DFT results

formula; system; functional; ΔE_f [eV]
Se1 Te2; neutral Se antisite on the Te site (3-fold site) in a sheet, 48-atom cell, Se-rich; PET-OMat-S+D3(BJ) (machine-learned potential); 0.01